crystal  space group  case  functional  remark  result
a free-standing (0001) film of 7 cation layers cut from wurtzite (P63mc) ZnO  -  2×2 cell, with 2 × (OH⁻ added on the positive face and H⁺ added on the negative face), doped with 1 Ca for Zn per 36 Å² cell, dopants in the middle layers  PBEsol on r2SCAN+rVV10 geometries  not checked against measurements  solution energy (taking up rock-salt CaO and giving off wurtzite ZnO) 0.638 eV per Ca
rupture of the Si–O linkage of Si(OH)3–OSi(CH3)3 by aqueous H3PO4, as a cluster model of a silylated oxide or low-k film  -  3 added explicit waters, c(etchant) = 1 mol/L, along the associative path  ωB97M-V/C-PCM//B3LYP-D4  this method missed its lab check; the change with temperature is unreliable  log10 of the Eyring rate per bond in s⁻¹ (80 °C, 1 mol/L of etchant) -1.0; log10 of the Eyring rate per bond in s⁻¹ (160 °C, 1 mol/L of etchant) -0.6
2H-WSe2  -  interstitial hydrogen (H_i), spin-polarized, total moment 0 μB at charge state +1 and 1 μB at charge state 0  HISS  -  mass-weighted displacement ΔQ between the charge states (+1/0) 4.17 amu^½ Å; largest displacement of an atom between the charge states (+1/0) 0.21 Å
a-In-Ga-O (cation ratio In:Ga = 1:2)  -  O atom (bonded to 1 In and 2 Ga; 2.52 Å from the defect) at interstitial H (charge -1; as H on metal; nearest metals Ga at 1.7 Å, Ga at 1.9 Å, In at 3.3 Å, Ga at 3.4 Å and Ga at 3.4 Å)  LAK on r2SCAN geometries  such values missed their lab check; a learned potential made the glass; usually not the lowest form at this charge  quadrupole coupling C_Q of ¹⁷O 5.49 MHz
TaC  #225  scandium diffusion by exchange with a vacancy, substitutional on the Ta site, paired with V_Ta  optB86b-vdW on r2SCAN geometries  not checked against measurements  solute-vacancy binding energy (positive if they attract) -0.10 eV
unmodified molybdenum (110)  -  ordered monolayer of the carboxylic acid C12H25NO2 (R-COOH → RCOO* + ½ H2, R = 11-aminoundecyl), 4.77 molecules/nm², 1 per cell  rev-vdW-DF2  not checked against measurements  work function of the uncoated surface 4.83 eV
unmodified copper (111)  -  ordered monolayer of the phosphonic acid C4H11O3P (R-PO(OH)2 → RPO3* + H2, R = butyl), 5.21 molecules/nm², 2 per cell  rev-vdW-DF2  this kind of calculation missed its lab check; such tilts were far too large; the molecules pull a cation off the surface, and may etch it  mean tilt of the tails from the surface normal 28.5 degrees
the reaction CH4* → CH3* + H* on Rh(211) precovered with 7.5 CH3 per nm²  -  1.07 nm² cell  r2SCAN+rVV10//rev-vdW-DF2  not checked against measurements; the slab's lower magnetic state isn't used  reaction energy (each species adsorbed separately) 0.75 eV
amorphous 3:2:1 indium-gallium-zinc oxide  -  O atom (bonded to 1 In and 2 Ga at 1.87 to 2.07 Å), defect-free quenched configuration #3  r2SCAN with semicore states  such values missed their lab check; a learned potential made the glass; the sign means little, as η is near 1  quadrupole coupling C_Q of ¹⁷O -4.79 MHz
an O vacancy with added F near the interface of HfO2 on GaN(0001)  -  0.8 Å into the amorphous HfO2 from interface 1, the Ga face, (0001), of GaN against HfO2  HSE  one site in one model; includes a wider rearrangement of the stack; a lower structure may be missing; not checked against measurements  binding energy (positive if bound) relative to interstitial F 4.2 Å into the amorphous HfO2 (Fermi level at the VBM of GaN) 2.73 eV; binding energy (positive if bound) relative to interstitial F 4.2 Å into the amorphous HfO2 (Fermi level at mid-gap of GaN) 2.73 eV
reaction SiH4* + F* → SiH3* + HF* on Ir(211) precovered with 12.8 F per nm²  -  A = 1.09 nm²  harmonic transition-state theory on rev-vdW-DF2  this method missed its lab check on clean surfaces' barriers; the layer rearranges into a higher form than its reference, and a lower one may exist; a pose with a barely broken bond is lower; an adsorbed state may be short-lived; it may split as it lands  log10 of the forward rate constant in s⁻¹ (200 °C, per site at unit coverages) 7.7; log10 of the forward rate constant in s⁻¹ (300 °C, per site at unit coverages) 8.6; log10 of the forward rate constant in s⁻¹ (400 °C, per site at unit coverages) 9.3
Al4Sb3As  #215  rhodium atom occupying an aluminum lattice site (RhAl), ordered alloy  HSE  -  distance from the Rh atom to its nearest neighbour, As (charge 0) 2.45 Å; displacement of the Rh atom from the lattice site (charge 0) 0.27 Å; distance from the Rh atom to its nearest neighbour, As (charge -1) 2.44 Å; displacement of the Rh atom from the lattice site (charge -1) 0.32 Å; distance from the Rh atom to its nearest neighbour, As (charge -2) 2.46 Å; displacement of the Rh atom from the lattice site (charge -2) 0.22 Å
perovskite SrHfO3 with 4 Hf replaced by Sn in a supercell of 8 formula units  -  one special quasirandom structure, stress-free, space group P-1  r2SCAN+rVV10  not checked against measurements  share of O in the valence band edge 0.95; share of O in the conduction band edge 0.39; share of Sn in the conduction band edge 0.33; share of Hf in the conduction band edge 0.23; share of Sr in the conduction band edge 0.06
HfO2/SiO2/Si(110)  -  Si dangling bond (backed by three Si, a centre of the Pb family) with added H near the interface, interface 4 (lower Si(110) face in contact with SiO2), 0.6 Å into the Si  HSE  one site in one model; a lower structure may be missing; this method missed its lab check  binding energy (positive if bound) relative to interstitial H 6.5 Å into the Si (Fermi level at the VBM of Si) 2.02 eV; binding energy (positive if bound) relative to interstitial H 6.5 Å into the Si (Fermi level at mid-gap of Si) 2.59 eV; binding energy (positive if bound) relative to interstitial H 6.5 Å into the Si (Fermi level at the CBM of Si) 2.23 eV
InAlP2  #115  interstitial zinc (Zn_i)  r2SCAN with HSE06 band edges  a lower state may be missing; a further charge may be stable  highest stable charge 2 e; lowest stable charge 0.00 e
amorphous In-Ga-Zn oxide (In:Ga:Zn = 1:1:2)  -  O atom (bonded to 2 Ga and 1 Zn; to 1 In, 1 Ga and 2 Zn without the defect; 1.93 Å from the defect) at an O vacancy (charge +2; the missing O was bonded to 1 In and 2 Ga; nearest metals Ga at 1.8 Å, In at 2.4 Å, Ga at 2.7 Å, Ga at 3.2 Å and In at 3.6 Å)  HSE06 on r2SCAN geometries  such values missed their lab check; a learned potential made the glass  quadrupole coupling C_Q of ¹⁷O 6.09 MHz
dissociation of adsorbed SiH3N(CH3)2 into adsorbed SiH2N(CH3)2 and H on the Co/Si-terminated CoSi2(110) surface  -  -  optB88-vdW//rev-vdW-DF2  not checked against measurements; an adsorbed state has a lower form, perhaps behind a barrier  reaction energy (each species adsorbed separately) -0.68 eV
polar orthorhombic ZrO2 (space group Pca2_1) with 6.25% of the cations replaced by La and 6.25% by Nb  -  epitaxial constraint: polar phase (001), biaxial strain +2%, orientation of lowest energy for this phase, 1 SQS, Zr28La2Nb2O64  LDA  not checked against measurements  shortest edge of the pseudocubic cell 4.980 Å; middle edge of the pseudocubic cell 5.153 Å; longest edge of the pseudocubic cell 5.335 Å
diamond (C)  -  substitutional sodium atom (NaC), charge 0, spin 3/2, about Td symmetry, nucleus: Na with 12 C at 1.90 to 2.57 Å, part of the defect, 1.9 Å from the atom with the most spin  HSE  the isotropic part lacks core polarization  principal ²³Na hyperfine value (smallest in size) -40.6 MHz; principal ²³Na hyperfine value (middle in size) -40.6 MHz; principal ²³Na hyperfine value (largest in size) -40.6 MHz
unmodified palladium (111)  -  ordered monolayer of the thiol C12H26S (R-SH → RS* + ½ H2, R = dodecyl), 5.09 molecules/nm², 1 per cell  r2SCAN+rVV10 on rev-vdW-DF2 geometries  this kind of calculation missed its lab check; r2SCAN+rVV10's magnetism here may be an artefact; such changes were mostly too negative  change in work function on coating -1.85 eV
the second transition state in the aqueous cleavage of the Ge-Ge bond of GeH3-GeH3 (a cluster model of germanium) by water (helped by H3PO4)  -  3 further explicit waters, etchant at 1 mol/L, direct path with no adduct; at this point: 2 H transfers  B3LYP-D4/C-PCM  -  Ge-Ge distance (bond to the leaving group) 6.505 Å; magnitude of the imaginary frequency 734 cm-1
1L SnSiSeTe (SnS-type, top Si/Te, bottom Sn/Se)  -  undistorted form, cell fixed to the polar phase  r²SCAN  not checked against measurements; the gap closes away from the polar form, so it's sensitive to the k-mesh  energy relative to the polar form 258.56 meV per 4-atom cell
elementary step AlHF* + * → AlF* + H* on Pt(111)  -  -  r2SCAN+rVV10//rev-vdW-DF2  the same calculation in rev-vdW-DF2 missed its lab check; the saddle is mainly another motion than the bond's breaking  activation barrier from the adsorbed reactant 0.07 eV
the reactant complex of the gas-phase ligand exchange Hf(CH3)3F + Al(CH3)3 → Hf(CH3)4 + Al(CH3)2F  -  singlet  ωB97X-D3(BJ)  -  Al-F distance (bond that the reaction forms) 3.97 Å; Al-F Mayer bond order (bond that the reaction forms) 0.00
the aqueous cleavage of the Si-C bond of SiF3-CH2OH (a cluster model of a low-k film, as made or after a plasma) by OH⁻  -  3 further explicit waters, etchant at 1 mol/L, associative path  DLPNO-CCSD(T)/CBS//B3LYP-D4 plus ωB97M-V/SMD solvation  this method missed its lab check  Gibbs energy of the reactant complex relative to the separated reactants (25 °C) 9.6 kJ/mol; Gibbs energy of the first transition state relative to the separated reactants (Si-O forms and H transfer, 25 °C) 21.6 kJ/mol; Gibbs energy of the intermediate relative to the separated reactants (adduct, 25 °C) -72.1 kJ/mol; Gibbs energy of the second transition state relative to the separated reactants (Si-O forms, Si-C breaks and H transfer, 25 °C) 75.9 kJ/mol; Gibbs energy of the product complex relative to the separated reactants (25 °C) -180.6 kJ/mol
aqueous acid attack by H3O⁺ on cluster-modeled TiO2 (Ti(OH)F2-OTi(OH)3) with hydrolytic Ti-O bond rupture  -  1 M etchant, +3 explicit H2O, hydrolytic cleavage  ωB97M-V/C-PCM//B3LYP-D4  this method missed its lab check; includes the metal's uptake of water; the metal may hold too few waters; forms with a further bridge, which can be much lower, were left out  Gibbs energy of the reactant complex relative to the separated reactants (25 °C) -51.2 kJ/mol; Gibbs energy of the transition state relative to the separated reactants (Ti-O breaks, 25 °C) 0.8 kJ/mol; Gibbs energy of the product complex relative to the separated reactants (25 °C) -7.7 kJ/mol
monoclinic HfO2  #14  complex formed by a tantalum atom occupying a hafnium lattice site and a barium atom occupying a hafnium lattice site (TaHf–BaHf), charge 0, spin 1/2, about C1 symmetry, nucleus: Hf with 7 O at 2.00 to 2.77 Å, 2.77 Å from the atom with the most spin  r2SCAN on HSE06 geometries  this charge is never the stable one  net spin on the atom (in its Voronoi cell) -0.009 electrons
second transition state for Ga–N bond cleavage in Ga(NH2)2(NH3)-NHGa(NH2)2(NH3) (GaN cluster model) by H3PO4 in aqueous solution  -  3 further explicit waters, etchant at 1 mol/L, a path on which the metal first binds the new group; at this point: Ga-N breaks  B3LYP-D4/C-PCM  -  Ga-N distance (bond to the leaving group) 3.017 Å; magnitude of the imaginary frequency 112 cm-1
non-crystalline Ga2O3  -  O atom (of a hydroxyl; neighbours Ga at 1.89 Å (which has 4 O), Ga at 2.00 Å (4 O); H at 1.035 Å; 1.03 Å from the defect) at an O vacancy holding two H (charge +2; as one H on metal and a hydroxyl; the missing O was bonded to 3 Ga; nearest metals Ga at 1.8 Å, Ga at 1.8 Å, Ga at 2.3 Å, Ga at 2.9 Å and Ga at 3.3 Å)  HSE06 ΔSCF on r2SCAN geometries  a learned potential made the glass; without the cell's charged background, about 0.2 eV higher per unit of positive charge  core-level O 1s binding-energy shift (relative to its element's mean in the defect-free film) 0.74 eV
a-Ga-Zn-O (cation ratio Ga:Zn = 5:1)  -  O atom (bonded to 2 Ga and 1 Zn; 3.69 Å from the defect) at interstitial H (charge -1; as a hydroxyl; nearest metals Ga at 2.3 Å, Ga at 2.5 Å, Ga at 2.6 Å, Zn at 2.7 Å and Ga at 2.9 Å)  r²SCAN  not checked against measurements; a learned potential made the glass; metals trap two of the electrons; without the cell's charged background, about 0.2 eV higher per unit of positive charge; with the core hole its sign may differ  initial-state O 1s binding-energy shift (relative to its element's mean in the defect-free film) -0.50 eV; initial-state O 1s binding-energy shift (relative to the same atom without the defect) -0.58 eV
WF6* + Al* → WF5* + AlF* on W(110)  -  -  harmonic transition-state theory on RPBE//rev-vdW-DF2  an adsorbed state has a lower form, perhaps behind a barrier; the saddle is only one stage's, and another may be higher; DFT didn't follow the whole path  log10 of the forward rate constant in s⁻¹ (200 °C, per site at unit coverages) 11.1; log10 of the forward rate constant in s⁻¹ (300 °C, per site at unit coverages) 11.3; log10 of the forward rate constant in s⁻¹ (400 °C, per site at unit coverages) 11.5
Ge(110):H (1 H per top Ge)  -  etch step (*Ge)(*GeH)GeF2 + HF(g) + HF(g) → (*Ge)GeF3 + *GeH2 + HF(g) (HF breaking the Ge-Ge chain bond, with a second HF as the proton's relay; once the site has reacted with 1 HF), in-plane cell area of 1.36 nm²  r2SCAN+rVV10  -  Ge-F distance at the transition state (a bond that the reaction forms) 2.00 Å; F-H distance at the transition state (a bond that the reaction forms) 1.17 Å; Ge-H distance at the transition state (a bond that the reaction forms) 1.76 Å; F-H distance at the transition state (a bond that the reaction breaks, shorter of two) 1.10 Å; F-H distance at the transition state (a bond that the reaction breaks, longer of two) 1.22 Å; Ge-Ge distance at the transition state (a bond that the reaction breaks) 3.03 Å